Simulation summary

When orthorhombic Ca-Cu compound Ca₂Cu [Pnma, #62] (relaxed using the r2SCAN functional, b the shortest axis and c the longest) is calculated with LAK (remark: without dispersion, so weakly bound layers or chains may lie too far apart), the ballistic conductance per area (across the (001) plane) is 0.369 ×10¹⁵ S/m², the ballistic conductance per area (across the (100) plane) is 0.380 ×10¹⁵ S/m², the ballistic conductance per area (across the (010) plane) is 0.410 ×10¹⁵ S/m², the ballistic conductance per area (across the (110) plane) is 0.415 ×10¹⁵ S/m², the ballistic conductance per area (across the (101) plane) is 0.368 ×10¹⁵ S/m² and the ballistic conductance per area (across the (011) plane) is 0.423 ×10¹⁵ S/m².